Simulation summary

| Crystal | Space group | Method | Result |
|---|---|---|---|
| V₂In₃ | C2/m, monoclinic | r2SCAN | density of states N(E) averaged over approximately E_F ± 0.2 eV 0.516 states/eV per atom |
| WAgGa | P4/nmm, tetragonal | r2SCAN | density of states N(E) averaged over approximately E_F ± 0.2 eV 0.295 states/eV per atom; free-carrier plasma energy averaged over all directions 3.108 eV; ab-plane unscreened plasma frequency 3.409 eV; c-axis unscreened plasma energy 2.396 eV; direction-averaged ρλ 28.31 10⁻¹⁶ Ω m²; ρλ figure of merit for basal-plane transport 25.58 10⁻¹⁶ Ω m² |
| ordered ScTe₀.₅Se₀.₅ | R3m, rhombohedral | PBEsol | density of states N(E) averaged over approximately E_F ± 0.2 eV 0.257 states/eV per atom; avg. Fermi velocity v_F 2.637 10⁵ m/s; G_VRH 48.34 GPa; modulus of elasticity (Hill average) 121.1 GPa; energy relative to the P63/mmc phase 35.52 meV atom⁻¹; VRH Poisson's ratio 0.253 |
| CaGe | Cmcm, orthorhombic | PBEsol | density of states N(E) averaged over approximately E_F ± 0.2 eV 0.456 states/eV per atom; avg. Fermi velocity v_F 4.168 10⁵ m/s |